* barium cerium oxide (Ba2CeO4) in I4/mmm: r2SCAN+SOC bandgap (r2SCAN, SOC included) 2.53 eV
* TaNbCrMn intermetallic in P4mm: r²SCAN heat of formation 0.03 eV atom⁻¹